Calculated properties

formula & case & theory & remark & on-site IFC of Hf (softest axis) [eV/Å²] & on-site force constant of Hf along the intermediate principal axis [eV/Å²] & largest eigenvalue of the on-site force-constant matrix of Hf [eV/Å²] \\
\hline
zincblende BAs & Hf replacing B, q = -1, off-site relaxation to a geometry resembling Hf_i + neighboring vacancy & hybrid DFT (HSE06) & rough, as its electronic state depends on the k-points; rough, as a distortion around the defect is nearly unstable & 19.8 & 26.6 & 33.1 \\